At the PBE0-D3(BJ)/SMD//B3LYP-D4 level, the aqueous cleavage of the Si-N bond of Si(NH2)2F-N(SiH3)2 (a cluster model of silicon nitride) by OH⁻ with N(CH3)4⁺ (3 further explicit waters, etchant at 1 mol/L, its parts already together, associative path) (remark: this method missed its lab check; the change with temperature is unreliable; ωB97M-V's Si-N barriers are far below those from measured etch rates) shows a log10 of the pseudo-first-order Eyring rate constant per bond in s⁻¹ at 80 °C and 1 mol/L preassociated etchant of 4.4.